DFT results

Within HSE, a substitutional silver dopant (Ag_C) in diamond (carbon) (charge -1, spin 1, about C3v symmetry, nucleus: C with 3 C at 1.47 to 1.50 Å and 1 Ag at 1.90 Å, 1.9 Å from the atom with the most spin, mean of 3 alike) is found to have a carbon-13 contact hyperfine coupling of 29.0 MHz, a b(¹³C) (where A∥ = a + 2b) of 22.0 MHz, an atomic spin population (Voronoi partitioning) of 0.354 electrons, a l = 0 projected spin population in the atom's PAW sphere of 0.016 electrons and a l = 1 component of the spin population in the atom's PAW sphere of 0.237 electrons.

Within DD-PBE0 on HSE06 geometries, iridium on the silicon site (Ir_Si) in 4H-carborundum (4H polytype, charge -2, spin 3/2, on the hexagonal site of Si, about C3v symmetry, nucleus: C with 3 Si at 1.82 to 1.83 Å and 1 Ir at 2.06 Å, 2.06 Å from the atom with the most spin, mean of 3 alike) is found to have a carbon-13 contact hyperfine coupling of -0.79 MHz, a b(¹³C) (where A∥ = a + 2b) of 3.12 MHz and an atomic spin population (Voronoi partitioning) of 0.178 electrons.